Simulation summary

Within DFT (r2SCAN), Sb_Si at the coincidence-site-lattice interface between Si-terminated CoSi2(111) and bcc Ta(110) (preferred site, one solute per 1.22 nm², interface cell of 5:8 surface cells, relative rotation 24.7°, strain applied to Ta 0.5% and -1.5%) (remark: an idealized interface, with no sites tried inside the Ta) is found to have a smallest Sb-Co spacing around the Sb solute of 2.36 angstrom, a smallest Sb-Ta spacing around the Sb solute of 2.64 angstrom, a smallest Sb-Si spacing around the Sb solute of 2.72 angstrom, a q_Bader of the Sb solute of -0.31 e and a Sb solute Voronoi volume of 15.3 Å3.